{"formula": "Sr2PbGe2", "sg": "Cmmm", "case": "(100) surface, 4.0 Å film", "xc": "PBEsol", "WF [eV]": 3.39}
{"formula": "Mg4Au5Al", "sg": "P4/mmm, tetragonal", "case": "(110)-oriented surface, thickness t = 9.2 Å", "xc": "HSE06", "WF [eV]": 4.26}
{"formula": "Cu2Al", "sg": "P-3m1, trigonal", "case": "(10-10)-oriented surface, thickness t = 14.2 Å", "xc": "PBEsol", "remark": "doubtful: the cells may differ in a second way, such as a distortion that only some of them made, so their differences needn't come from the stated change", "WF [eV]": 4.39}
{"formula": "Y2Sb", "case": "film, in (001) orientation,, ≈8 Å thick, Y → Lu substitution at the outermost Y sites", "xc": "PBEsol+SOC", "WF [eV]": 2.93}
{"formula": "Zr2Ta2WC5", "sg": "C2/m", "case": "(100) surface, 18.4 Å film", "xc": "vdW-DF3-opt2", "WF [eV]": 4.47}
{"formula": "IrGa2O6", "sg": "Pnnm, orthorhombic", "case": "(001)-oriented surface, thickness t = 12.5 Å", "xc": "PBEsol", "WF [eV]": 5.71}
{"formula": "ScRuCoP2", "sg": "I-4m2, tetragonal", "case": "(100)-oriented surface, thickness t = 5.7 Å", "xc": "PBEsol", "WF [eV]": 4.52}
{"formula": "CaYPt2", "sg": "Amm2", "case": "(010) surface, 9.6 Å film", "xc": "HSE06", "WF [eV]": 3.44}
{"formula": "Ta2C", "sg": "P-31m, trigonal", "case": "(10-10)-oriented surface, thickness t = 17.1 Å", "xc": "LDA", "WF [eV]": 3.37}
{"formula": "MgCu2In", "sg": "Fm-3m, cubic", "case": "(110)-oriented surface, thickness t = 11.1 Å", "xc": "MS-PBEl", "WF [eV]": 4.11}
{"formula": "VSn", "sg": "P6/mmm, hexagonal", "case": "(10-10)-oriented surface, thickness t = 12.5 Å", "xc": "r2SCAN", "WF [eV]": 4.17}
{"formula": "Sc6Ag5Sn", "sg": "Immm, orthorhombic", "case": "(001)-oriented surface, thickness t = 14.4 Å", "xc": "rev-vdW-DF2", "WF [eV]": 3.80}
{"formula": "Sr2Mn3As2O2", "sg": "I4/mmm, tetragonal", "case": "(100)-oriented surface, thickness t = 7.8 Å", "xc": "vdW-DF", "WF [eV]": 2.93}
{"formula": "Cu4Zn3Al2", "sg": "P-3m1, trigonal", "case": "(10-10)-oriented surface, thickness t = 7.2 Å", "xc": "r²SCAN+rVV10", "remark": "doubtful: the cells may differ in a second way, such as a distortion that only some of them made, so their differences needn't come from the stated change", "WF [eV]": 4.47}
{"formula": "LaPb", "sg": "I4_1/amd, tetragonal", "case": "(001)-oriented surface, thickness t = 22.1 Å", "xc": "r²SCAN+SOC", "WF [eV]": 2.85}
{"formula": "La4Y4Sc", "sg": "I4/mmm, tetragonal", "case": "(100)-oriented surface, thickness t = 10.6 Å", "xc": "vdW-DF", "WF [eV]": 2.15}
{"formula": "MnAl", "sg": "Pm-3m", "case": "(110) surface, 14.4 Å film", "xc": "PBEsol", "WF [eV]": 4.74}
{"formula": "AgInSn3", "sg": "C2/m", "case": "(100) surface, 9.2 Å film", "xc": "HSE06", "WF [eV]": 3.91}
{"formula": "InSn3", "sg": "I4/mmm, tetragonal", "case": "(100)-oriented surface, thickness t = 7.0 Å", "xc": "v2-sregTM", "WF [eV]": 4.02}
{"formula": "Zr2Pt2AlBi", "sg": "I-42d", "case": "(110) surface, 11.2 Å film", "xc": "optB88-vdW", "WF [eV]": 3.74}
{"formula": "NbWMo4", "sg": "Cmm2", "case": "(100) surface, 4.7 Å film", "xc": "PBEsol", "WF [eV]": 4.07}
{"formula": "Fe3Pt4Ni2", "sg": "C2/m, monoclinic", "case": "(001)-oriented surface, thickness t = 7.6 Å", "xc": "r2SCAN", "WF [eV]": 4.21}
{"formula": "Ni5SnSe2", "sg": "I4/mmm", "case": "sheet, 1 layer", "xc": "HSE06", "WF [eV]": 5.05}
{"formula": "V2Cr2GaSe8", "sg": "Imm2, orthorhombic", "case": "(110)-oriented surface, thickness t = 5.0 Å", "xc": "r²SCAN+rVV10", "WF [eV]": 5.40}